Task: estimate the r2SCAN result for double perovskite Ba2MgWO6 in Fm-3m.
Answer: formation energy -3.02 eV per atom

Task: estimate the HSE06 result for tetragonal ScIn(PO4)2 in I-4m2.
Answer: formation energy -2.56 eV per atom

Q: What does r²SCAN+rVV10 give for monoclinic Nb5In2 in C2/m?
A: The formation energy is -0.04 eV per atom.

Q: What does r2SCAN give for Pt6AlGe in I-42m?
A: The formation energy is -0.52 eV per atom.